| compound | space group | theory | result |
|---|---|---|---|
| CsH3F4 | R-3c | HSE06 | calculated E_g (direct) 9.52 eV; calculated band gap including spin-orbit coupling 9.51 eV |
| RaB12H12 | P31c, no. 159 | HSE06 | calculated E_g (direct) 6.80 eV; calculated band gap including spin-orbit coupling 6.77 eV; calculated minimum direct band gap with spin-orbit coupling 6.79 eV |